Calculated properties

CaAu2 (space group P6/mmm); OFR2; density of states within about 0.2 eV of the Fermi level 0.295 states/eV per atom
FeCo3Al2 (space group P4/mmm), -0.5% uniaxial strain along [001]; DFT (r2SCAN) (remark: doubtful); density of states within about 0.2 eV of the Fermi level 1.077 states/eV per atom; spin polarisation near the Fermi level -27.10 %; largest spin moment on one atom 1.214 μB
SnPtSSe3 (space group P3m1), +2.25% shear strain between [0001] and [11-20]; rev-vdW-DF2; density of states within about 0.2 eV of the Fermi level 0.099 states/eV per atom; energy relative to the unstrained cell 0.486 meV/atom; shear stress 0.307 GPa
Hf4Fe3Pt (space group Pmmm); mBEEF; density of states within about 0.2 eV of the Fermi level 0.508 states/eV per atom; spin polarisation near the Fermi level 40.63 %; largest spin moment on one atom 1.345 μB
YbPdAs (space group P-62m), at 4 GPa; DFT (r2SCAN) (remark: doubtful: the pseudopotential, basis or grid may have caused an error); density of states within about 0.2 eV of the Fermi level 0.474 states/eV per atom
BaAuZn2Pb (space group I4mm); DFT (PBEsol); density of states within about 0.2 eV of the Fermi level 0.414 states/eV per atom; shear modulus (Hill average) 21.12 GPa; Young's modulus (Hill average) 56.34 GPa; elastic constant C11 102.8 GPa; elastic constant C12 16.64 GPa; elastic constant C13 48.14 GPa
Nb5VCoCu (space group Pmm2); hybrid DFT (HSE06); density of states within about 0.2 eV of the Fermi level 0.638 states/eV per atom
BaAu2 (space group P6/mmm); DFT (r2SCAN); density of states within about 0.2 eV of the Fermi level 0.297 states/eV per atom; mean Fermi velocity 7.083 10⁵ m/s; shear modulus (Hill average) 17.87 GPa; Young's modulus (Hill average) 48.05 GPa; elastic constant C11 94.90 GPa; elastic constant C12 66.38 GPa
Ta4VMn5 (space group P4/mmm); TM; density of states within about 0.2 eV of the Fermi level 0.277 states/eV per atom
RhNi2Pt2 (space group C2/m); SCAN+rVV10; density of states within about 0.2 eV of the Fermi level 0.958 states/eV per atom; spin polarisation near the Fermi level -33.60 %; largest spin moment on one atom 0.964 μB
SrCo2SiGe (space group I4mm); DFT (r2SCAN); density of states within about 0.2 eV of the Fermi level 0.347 states/eV per atom
Ni2CoAl3 (space group P4/mmm); OFR2; density of states within about 0.2 eV of the Fermi level 0.490 states/eV per atom
Sc4S3 (space group Cmmm), +2.25% shear strain between [010] and [100]; DFT (PBEsol); density of states within about 0.2 eV of the Fermi level 0.465 states/eV per atom; energy relative to the unstrained cell 1.144 meV/atom; shear stress 0.877 GPa
Zr4NbC5 (space group I4/m); DFT (r2SCAN); density of states within about 0.2 eV of the Fermi level 0.196 states/eV per atom
Ta4C5 (space group I4/m), on the lattice of Ta4N5; DFT (PBEsol); density of states within about 0.2 eV of the Fermi level 0.383 states/eV per atom
PtCuAl2 (space group Cmme); DFT (PBEsol); density of states within about 0.2 eV of the Fermi level 0.206 states/eV per atom; shear modulus (Hill average) 75.33 GPa; Young's modulus (Hill average) 196.5 GPa; Poisson's ratio (Hill average) 0.304; longitudinal speed of sound in a polycrystal 5.312 km/s; transverse speed of sound in a polycrystal 2.817 km/s
Ca2TaO3 (space group Immm); DFT (r2SCAN); density of states within about 0.2 eV of the Fermi level 0.397 states/eV per atom
Ir7In (space group Fm-3m); DFT (PBEsol) (remark: doubtful); density of states within about 0.2 eV of the Fermi level 0.779 states/eV per atom
CaRhN (space group P4_2/mmc); DFT (PBEsol); density of states within about 0.2 eV of the Fermi level 0.461 states/eV per atom
Sn5Pb3Si2 (space group Imm2), -1.5% biaxial strain in the (010) plane; DFT (PBEsol); density of states within about 0.2 eV of the Fermi level 0.161 states/eV per atom; energy relative to the unstrained cell 2.999 meV/atom; mean in-plane stress, positive in tension -1.003 GPa
Cu2Au3Ge (space group Cmmm), on the lattice of Cu2Au3Sn; hybrid DFT (HSE06); density of states within about 0.2 eV of the Fermi level 0.239 states/eV per atom
TiV2CrC4 (space group R3m); vdW-DF2; density of states within about 0.2 eV of the Fermi level 0.546 states/eV per atom
ZrMo3 (space group Immm); mBEEF; density of states within about 0.2 eV of the Fermi level 0.609 states/eV per atom; mean Fermi velocity 5.955 10⁵ m/s
ZrTa2Fe3 (space group P4/mmm); AM05; density of states within about 0.2 eV of the Fermi level 0.814 states/eV per atom; spin polarisation near the Fermi level 56.37 %; largest spin moment on one atom 0.803 μB